According to HSE12s, Ir$_{3}$Co (100) (space group #44) (8.1 Å film) has a calculated band gap of 0.0 eV.